| Crystal | Symmetry | Method | Result |
|---|---|---|---|
| Ho<sub>3</sub>In<sub>5</sub> | Cmcm | r²SCAN | formation enthalpy -0.59 eV/atom |
| AgSbO<sub>3</sub> | C2/m | r2SCAN+SOC | spin-splitting energy ΔE (VB) 0.00 meV; linear spin-splitting coefficient for holes 0.00 eV Å; spin-splitting energy ΔE (CB) 0.00 meV; k-linear conduction-band spin-splitting coefficient 0.00 eV Å |
| Ni<sub>3</sub>PtSi<sub>2</sub> | P4mm | r²SCAN | absorptive part of the interband relative permittivity at 3 eV 16; absorptive part of the interband relative permittivity at 5 eV 8.5 |
| Pd14AgTe | Amm2 | r²SCAN | cell volume per atom 15.5 Å³/atom |